First-principles data

| compound | symmetry | functional | remark | enthalpy of mixing ΔH_mix from the Fm-3m end members AgBr and CuBr [meV atom⁻¹] |
|---|---|---|---|---|
| CuAgBr2 | P4/mmm | PET-OMAD-S (machine-learned potential) | doubtful: the cell and its end members may not have kept one structure | 45.10 |